Computed values

## AuSe (space group C2/m)
revPBE+D3 results
heat of formation: -0.01 eV atom⁻¹
measured: formation enthalpy = -7.9 kJ/mol (monoclinic, 298 K)

## orthorhombic AgCs2S4V (space group Fddd)
r2SCAN results
heat of formation: -1.17 eV atom⁻¹

## orthorhombic samarium orthoaluminate
LAK results
heat of formation: -3.55 eV atom⁻¹
measured: formation enthalpy = -1790 kJ/mol (perovskite, 298 K)

## tetragonal Cu2Rb2S4Ti (space group P42/mcm)
BEEF-vdW results
heat of formation: -1.10 eV atom⁻¹